Calculated properties

| formula | space group | system | method | remark | result |
|---|---|---|---|---|---|
| elementary step CH2CHCO* + * → CHCHCO* + H* on Ni(111) | - | - | harmonic transition-state theory on optB88-vdW//rev-vdW-DF2 | the same calculation in rev-vdW-DF2 missed its lab check on barriers | decadic logarithm of the forward rate coefficient in s⁻¹ at 200 °C 8.9; decadic logarithm of the forward rate coefficient in s⁻¹ at 300 °C 9.7; decadic logarithm of the forward rate coefficient in s⁻¹ at 400 °C 10.2; log10 of the site-normalized backward rate constant in s⁻¹ at unit coverages, 300 °C 7.7 |
| 2-atom Ni cluster on CH3-covered Si(111) with full coverage of one CH3 on each top-layer Si atom | - | lowest-energy geometry found, no chemical reaction with the support | HSE06+D3(BJ)//r2SCAN+rVV10 | the same calculation in r2SCAN+rVV10 missed its lab check; an atom lies within the surface; may include a change of the surface itself; the lowest form lies wholly beneath the top layer; a much lower form may have been missed; the flat form isn't level | per-atom dissociation energy of the supported cluster into isolated adatoms 0.04 eV; adatom detachment energy (one atom, final state an isolated adatom) 0.08 eV; binding energy per atom relative to free atoms (positive = bound) 3.24 eV |
| B-O bond-breaking reaction of water with the borosilicate glass model B(OH)2-OSi(OH)3 in aqueous solution | - | model with 6 extra explicit waters, reacting associatively in pure water | LC-ωPBE-D3(BJ)/SMD//B3LYP-D4 | this method missed its lab check; in ωB97M-V/SMD it lies below a neighboring minimum, so is no barrier from that side | Gibbs free energy change from the isolated reactants to the second transition state (hydrogen transfer) at 25 °C 20.5 kJ/mol; free energy of the B–O bond-breaking transition state TS4 relative to the isolated reactants at 25 °C 39.2 kJ/mol |
| diffusion of the interstitial Al along the Σ3 (111)[1-10] symmetric tilt grain boundary in rock-salt TiN | - | - | PBEsol | not checked against measurements | E_segr vs the same defect in bulk TiN (<0 = bound) -0.17 eV |
| the second transition state in the aqueous oxidation of the Ge-Si bond of Ge(OH)3-SiH3 (a cluster model of SiGe) by ClO⁻ | - | 3 further explicit waters, etchant at 1 mol/L, multistep oxidation; at this point: Ge-O forms, Ge-Si breaks and O-Cl breaks | B3LYP-D4/C-PCM | - | Ge(central)–Si(leaving) bond length 2.403 angstrom; imaginary frequency magnitude 74 cm⁻¹; incipient Ge–O bond length 2.778 angstrom; ∠(forming bond, bond to LG) 48 degrees |
| Ru(0001) with 0.25 ML of O in hcp hollows, (2×2) | - | band of the antisymmetric C-H stretch of CH3 bonded to N (the lower in wavenumber of 2 such; 4 modes per cell) at the reacting site after the step Ti(NMe2)4 → Ti(NMe2)3* + NMe2*, cell covering 1.0 square nanometres | rev-vdW-DF2 | the product may have lower forms | mean bond distance of the stretching bonds 1.111 angstrom |
| a 2-atom Nb cluster on α-cristobalite SiO2(101) with 2.4 OSiMe3 and 2.4 OH per nm² | - | lowest form found, unreacted with the surface | r2SCAN+rVV10 | this method missed its lab check; an atom lies within the surface; may include a change of the surface itself; rests on an intact structure that is metastable against reacting with the surface; the flat form isn't level | per-atom dissociation energy of the supported cluster into isolated adatoms 1.50 eV; adatom detachment energy (one atom, final state an isolated adatom) 3.01 eV |
| an O vacancy with added F near the interface of Si4O5N2 on Si(001) | - | 1.5 Å into the amorphous Si4O5N2 from interface 1 | r²SCAN | one site in one model; not checked against measurements | F binding energy, E_F at the top of the Si valence band, reference interstitial F 4.7 Å into amorphous Si4O5N2, positive when bound 1.30 eV; F passivation (binding) energy vs. interstitial F at 4.7 Å depth in amorphous Si4O5N2, E_F − E_V = E_g/2 in Si, positive if bound 0.54 eV |
| 4H-carborundum | #186 | substitutional vanadium impurity at the Si site adjacent to a H interstitial, 4H polytype, charge +1, spin 1/2, on the quasi-cubic site of Si, about C1 symmetry, nucleus: Si with 4 C at 1.85 to 1.95 Å and 1 V at 2.58 Å, 2.58 Å from the atom with the most spin | PBEsol on HSE06 geometries | the isotropic part lacks core polarization | A_iso(²⁹Si) -16.0 MHz; ²⁹Si anisotropic hyperfine parameter b (with A∥ = a + 2b) -0.38 MHz |
| initially bare InP(110), after adsorbing 16.3 O per nm² | - | reaction 1/2 O2(g) → O(surface), 1.47 nm² cell | HSE06//r2SCAN+rVV10 | r2SCAN+rVV10 missed its lab check on metals; a rebuilt layer, which a real surface needn't reach | average reaction energy from zero to this coverage -2.94 eV; mean energy of reaction for raising the coverage from 12.2 per nm² to this value -2.90 eV |
| amorphous HfOF2 | - | reaction Hf* + F* + Zn(C2H5)2(g) → Hf(C2H5)* + ZnF(C2H5)(g) at a top Hf atom (originally bonded to 6 F), 1.39 nm² cell | RPBE//r2SCAN+rVV10 | not checked against measurements; a state may be metastable; one site of one small amorphous model | reaction energy ΔE for taking up the ligand 1.25 eV |
| Si2H6* → SiH3SiH2* + H* on the Si-terminated Mo3Si(110) surface with 3.7 N(CH3)2/nm² preadsorbed | - | 1.35 nm² of surface per periodic cell | rev-vdW-DF2 | this method missed its lab check on clean surfaces' barriers; the layer rearranges into a higher form than its reference, and a lower one may exist; an adsorbate has partly split; an adsorbed state may be short-lived; the saddle has no imaginary mode on a rigid slab; the search may have missed a lower arrangement of the layer | reaction barrier measured from the adsorbed reactant 0.19 eV |
| interstitial H atom near the interface of a HfO2 layer on Ge(001) | - | 0.2 Å into the amorphous HfO2 from interface 1, the upper (001) face of Ge against HfO2, bonded to 1 O at charge +1, bonded to 1 O at charge -1 | TASK | one site in one model; a metastable level in HSE06; includes a wider rearrangement of the stack; the H stays a proton, with its electrons on the stack's own atoms; the same calculation in HSE06 missed its lab check | ε(0/-1) − E_VBM, Ge 0.27 eV |
| interstitial O atom near the interface of a SiO2 layer on Si(110) | - | 3.2 Å into the amorphous SiO2 from interface 1, bonded to 2 Si at charge 0, bonded to 1 H + 1 Si at charge -2 | HSE06 | one site in one model; one charge is only metastable; its rebonding leaves an atom further out short of a bond; this method missed its lab check | ε(0/-1) − E_VBM, Si 1.81 eV; depth of the (0/-1) transition level below the Si conduction band edge -0.69 eV; Fermi level above the amorphous SiO2 VBM at which charge states 0 and -1 have equal formation energy 5.35 eV; E_c − E(0/-1), amorphous SiO2 2.12 eV |
| gallium mononitride (GaN) | - | substitutional Al impurity at the Ga site adjacent to a H interstitial, total magnetic moment 1 μB for q = 0 and 0 μB for q = -1 | HISS | one charge is never the lowest (negative U); the pair isn't bound at some charges; such values missed their lab check | vertical emission energy for recombination of a conduction band electron with the defect in charge state 0 0.51 eV; E_abs for electron photoemission to the conduction band from q = -1 (vertical) 2.89 eV; vertical PL energy, valence band hole captured by the defect at q = -1 1.17 eV; vertical valence-band-to-defect transition energy, initial charge 0 3.55 eV |
| m-ZrO2(-111) fluorinated to 18.0 F per nm² | - | reaction Zr(OH)3* + F* + H2O(g) → Zr(OH)4* + HF(g) at a top Zr atom (originally bonded to 6 F; already out on the surface, 6.4 Å from its lattice site), after surface restructuring, in a cell of 1.33 nm² | r2SCAN+rVV10 | not checked against measurements; a state may be metastable; includes a rearrangement of the surface; the surface has many rebuilt forms, and lower ones may exist; the surface is metastable, as it has a lower form | reaction energy ΔE for taking up the ligand 0.37 eV |